* tungsten disilicide [I4/mmm, #139], isolated 0.39 nm thick (001) slab, 3 atomic layers thick, terminated on each side by Si 1.29 Å above the next W plane before relaxation, current in the [010] direction at 300 K: RPBE on rescaled r2SCAN geometries (remark: not checked against measurements; a lower magnetic state may have been missed) ballistic conductance per width (Fermi level shifted by -0.2 eV) 7.41 G₀/nm, ballistic conductance per width (Fermi level shifted by -0.1 eV) 7.89 G₀/nm, ballistic conductance per width (Fermi level shifted by +0.1 eV) 7.45 G₀/nm, ballistic conductance per width (Fermi level shifted by +0.2 eV) 7.94 G₀/nm
* copper [Fm-3m, #225], isolated 1.86 nm thick (111) slab, 9-atomic-layer slab, ordered F adsorption on the top side at a coverage of 9 × 10¹⁴ atoms/cm², conduction along [1-21] at 300 K: DFT (r2SCAN) (remark: not checked against measurements) ballistic conductance per width 23.6 G₀/nm, ballistic conductance per cross-sectional area 0.986 ×10¹⁵ S/m², ratio to the bulk's ballistic conductance per area 0.874, ratio to the bulk's conductivity (at the same constant relaxation time) 0.738, ratio to the clean film's ballistic conductance (along the same crystal direction) 0.895
* Nb [Im-3m], free-standing 0.66 nm thick (100) film, 4 atomic layers, 300 K, current along [011]: RPBE on rescaled r2SCAN geometries (remark: not checked against measurements; functionals differ widely on its moments) ballistic conductance per width 9.19 G₀/nm, ballistic conductance per cross-sectional area 1.07 ×10¹⁵ S/m², ratio to the bulk's ballistic conductance per area 0.581, ratio to the bulk's conductivity (at the same constant relaxation time) 0.371, share of the ballistic conductance in the majority spin channel 55 %
* Ag [Fm-3m], free-standing 0.95 nm thick (111) film, 4 atomic layers, 300 K, current along [10-1]: DFT (r2SCAN) (remark: not checked against measurements) ballistic conductance per width 11.5 G₀/nm, ballistic conductance per cross-sectional area 0.942 ×10¹⁵ S/m², ratio to the bulk's ballistic conductance per area 1.04, ratio to the bulk's conductivity (at the same constant relaxation time) 0.998
* tungsten carbide [P-6m2, #187], isolated 0.99 nm thick (0001) slab, thickness 7 atomic layers, two W-terminated surfaces, T = 300 K, I ∥ [1-100]: PBEsol on rescaled r2SCAN geometries (remark: not checked against measurements) ballistic conductance per width (Fermi level shifted by -0.2 eV) 7.23 G₀/nm, ballistic conductance per width (Fermi level shifted by -0.1 eV) 7.02 G₀/nm, ballistic conductance per width (Fermi level shifted by +0.1 eV) 6.20 G₀/nm, ballistic conductance per width (Fermi level shifted by +0.2 eV) 6.00 G₀/nm
* titanium mononitride [Fm-3m, #225], isolated 0.75 nm thick (110) slab, d = 5 ML, current parallel to [001], T = 300 K: PBEsol on rescaled r2SCAN geometries (remark: not checked against measurements) ballistic conductance per width 8.05 G₀/nm, ballistic conductance per cross-sectional area 0.838 ×10¹⁵ S/m², ratio to the bulk's ballistic conductance per area 0.740, ratio to the bulk's conductivity (at the same constant relaxation time) 0.476
* cobalt disilicide [Fm-3m, #225], isolated 1.23 nm thick (111) slab, 12 atomic layers, Si termination top and bottom, bulk-truncated d12(Si–Co) = 0.77 Å, ordered H adatoms (8.2 nm⁻²) on the top face only, 300 K, I ∥ [1-21]: RPBE on rescaled r2SCAN geometries (remark: not checked against measurements) ballistic conductance per width 11.2 G₀/nm, ballistic conductance per cross-sectional area 0.699 ×10¹⁵ S/m², ratio to the bulk's ballistic conductance per area 0.876, ratio to the bulk's conductivity (at the same constant relaxation time) 0.673, ratio to the clean film's ballistic conductance (along the same crystal direction) 0.841
* ruthenium aluminide [Pm-3m, #221], isolated 2.95 nm thick (110) slab, 14-atomic-layer slab, ordered F adsorption on the top side at a coverage of 7.9 × 10¹⁴ atoms/cm², conduction along [001] at 300 K: RPBE on rescaled r2SCAN geometries (remark: not checked against measurements; functionals differ widely on its moments) ballistic conductance per width (Fermi level shifted by -0.2 eV) 47.2 G₀/nm, ballistic conductance per width (Fermi level shifted by -0.1 eV) 45.7 G₀/nm, ballistic conductance per width (Fermi level shifted by +0.1 eV) 40.7 G₀/nm, ballistic conductance per width (Fermi level shifted by +0.2 eV) 35.8 G₀/nm
* copper dialuminide [I4/mcm, #140], isolated 2.83 nm thick (110) slab, 27 atomic layers thick, terminated on each side by Al 0.77 Å above the next Cu plane before relaxation, current in the [1-1-1] direction at 300 K: PBEsol on rescaled r2SCAN geometries (remark: not checked against measurements) ballistic conductance per width (Fermi level shifted by -0.2 eV) 31.8 G₀/nm, ballistic conductance per width (Fermi level shifted by -0.1 eV) 31.7 G₀/nm, ballistic conductance per width (Fermi level shifted by +0.1 eV) 31.4 G₀/nm, ballistic conductance per width (Fermi level shifted by +0.2 eV) 30.5 G₀/nm
* IrAl [Pm-3m], free-standing 1.06 nm thick (110) film, 5 atomic layers, 300 K, current along [001]: RPBE on rescaled r2SCAN geometries (remark: not checked against measurements) ballistic conductance per width 10.7 G₀/nm, ballistic conductance per cross-sectional area 0.777 ×10¹⁵ S/m², ratio to the bulk's ballistic conductance per area 2.25, ratio to the bulk's conductivity (at the same constant relaxation time) 1.99
* nickel disilicide [Fm-3m, #225], isolated 0.62 nm thick (111) slab, 6 atomic layers, Si termination top and bottom, bulk-truncated d12(Si–Ni) = 0.78 Å, ordered F adatoms (8 nm⁻²) on the top face only, 300 K, I ∥ [10-1]: DFT (r2SCAN) (remark: not checked against measurements) ballistic conductance per width 5.62 G₀/nm, ballistic conductance per cross-sectional area 0.700 ×10¹⁵ S/m², ratio to the bulk's ballistic conductance per area 1.27, ratio to the bulk's conductivity (at the same constant relaxation time) 1.30
* PtAl [P2_13, #198], isolated 0.84 nm thick (111) slab, 12-atomic-layer slab, asymmetrically terminated, top ending in Pt and truncated 0.87 Å above the next Al layer, 300 K, J ∥ [1-21]: PBEsol on rescaled r2SCAN geometries (remark: not checked against measurements) ballistic conductance per width 3.33 G₀/nm, ballistic conductance per cross-sectional area 0.306 ×10¹⁵ S/m², ratio to the bulk's ballistic conductance per area 1.48, ratio to the bulk's conductivity (at the same constant relaxation time) 0.788
* molybdenum phosphide [P-6m2, #187], isolated 0.84 nm thick (10-10) slab, [0001] transport at 300 K, asymmetrically terminated film of 6 atomic planes, P-terminated top side decorated with ordered F adatoms at an areal density of 9.7 nm⁻²: PBEsol + non-self-consistent spin-orbit coupling on rescaled r2SCAN geometries (remark: not checked against measurements) ballistic conductance per width 8.32 G₀/nm, ballistic conductance per cross-sectional area 0.772 ×10¹⁵ S/m², ratio to the bulk's ballistic conductance per area 1.02, ratio to the bulk's conductivity (at the same constant relaxation time) 0.561, ratio to the clean film's ballistic conductance (along the same crystal direction) 0.963
* TiSi2 [Fddd], free-standing 0.43 nm thick (001) film, with a the shortest axis and c the longest, 2 atomic layers, 300 K, current along [1-10]: RPBE on rescaled r2SCAN geometries (remark: not checked against measurements) ballistic conductance per width (Fermi level shifted by -0.2 eV) 3.66 G₀/nm, ballistic conductance per width (Fermi level shifted by -0.1 eV) 4.13 G₀/nm, ballistic conductance per width (Fermi level shifted by +0.1 eV) 4.38 G₀/nm, ballistic conductance per width (Fermi level shifted by +0.2 eV) 4.24 G₀/nm
* NiAl [Pm-3m], free-standing 1.86 nm thick (100) film, 13 atomic layers, both faces Al-terminated, 300 K, current along [010]: PBEsol on rescaled r2SCAN geometries (remark: not checked against measurements) ballistic conductance per width 23.7 G₀/nm, ballistic conductance per cross-sectional area 0.988 ×10¹⁵ S/m², ratio to the bulk's ballistic conductance per area 0.993, ratio to the bulk's conductivity (at the same constant relaxation time) 0.947
* rhodium aluminide [Pm-3m, #221], isolated 0.77 nm thick (111) slab, thickness 9 atomic layers, two Al-terminated surfaces, T = 300 K, I ∥ [10-1]: DFT (r2SCAN) (remark: not checked against measurements) ballistic conductance per width (Fermi level shifted by -0.2 eV) 6.18 G₀/nm, ballistic conductance per width (Fermi level shifted by -0.1 eV) 5.71 G₀/nm, ballistic conductance per width (Fermi level shifted by +0.1 eV) 5.81 G₀/nm, ballistic conductance per width (Fermi level shifted by +0.2 eV) 6.14 G₀/nm